Simulation summary

Ba2HFI2 (space group P-4m2) by vdW-DF2 → enthalpy of formation -2.39 eV per atom
LiHgBiF6 (space group P3) by PET-OMat-S (machine-learned potential) → volume 13.0 Å^3/atom
orthorhombic Cu₂CdZrS₂Se₂ (space group Fmm2, orthorhombic) by WC (remark: doubtful) → m_h* (harmonic average over directions) 1.054 mₑ
Sn2PtS4Se2 (space group C2/m) by DD-RSH-CAM+SOC → theoretical lowest direct band-gap energy E_dir 1.989 eV
orthorhombic Al₂NP (space group Pmm2, orthorhombic) by PBEsol → lowest zone-centre optic mode frequency (negative when imaginary) 101.2 cm⁻¹
inverse Heusler Co₂NiGa by PET-OMat-S (machine-learned potential) (remark: without LO-TO splitting) → highest phonon wavenumber at q = 0 (without LO–TO splitting) 241 cm⁻¹
rhombohedral Ba₃Sc₄O₉ (space group R3̄, rhombohedral) by r2SCAN+rVV10 → volume 14.3 Å^3/atom
cubic HfZrAl₄ (space group F4̄3m, cubic) by HSE06 → volume 17.4 Å^3/atom
InGa4P2As3 (space group R3m), +2.4% biaxial strain in the (0001) plane by HSE06 → length of lattice vector a 4.114 Å, length of lattice vector c 48.77 Å, mass per unit volume 4.742 g cm⁻³, mean NN distance 2.436 Å, minimum first-shell distance around As 2.462 Å, longest As–X distance (X = first-shell neighbor) 2.642 Å
trigonal Ru₇Rh₂ (space group P3̄1m, trigonal) by MACE-MPA-0 (machine-learned potential) → isotropic shear modulus μ (Hill approximation) 200.9 GPa, Hill Young's modulus E_H 498.9 GPa, single-crystal elastic constant C11 628.0 GPa, single-crystal elastic constant C12 192.5 GPa, single-crystal elastic constant C13 150.9 GPa, single-crystal elastic constant C33 650.9 GPa
rhombohedral BiCrO₃ (space group R3c, rhombohedral) by r²SCAN → mass per unit volume 8.620 g cm⁻³, mean NN distance 2.048 Å, length of lattice vector a 5.515 Å, length of lattice vector c 13.56 Å, mean bond length between the Cr site and its 6 nearest neighbours 1.991 Å; vs experiment: BiCrO3 (perovskite, C2/c): density 8.715 g/cm³ (from unit-cell volume)
Cu2VS4 (space group P-42m), +1.6% biaxial strain in the (001) plane by LDA → density of states N(E) averaged over approximately E_F ± 0.2 eV 0.718 states/eV per atom, strain energy 3.602 meV per atom, direction-averaged in-plane stress σ_ip (positive for tension) 1.791 GPa
cubic ZrRuNiIn (space group F4̄3m, cubic) by optB88-vdW → theoretical energy gap 0.00 eV
hexagonal CaAuSb (space group P6₃mc, hexagonal), +1.2% uniaxial strain along [1-100] by sX-LDA → density of states N(E) averaged over approximately E_F ± 0.2 eV 0.038 states/eV per atom
orthorhombic TaZn₂ (space group Immm, orthorhombic), on the lattice of TaPd2 by PBEsol → theoretical energy gap 0.00 eV
Hg4ZnS5 (space group I-4m2), +1% uniaxial strain along [100] by r²SCAN → lowest zone-centre optic mode frequency (negative when imaginary) 15.16 cm⁻¹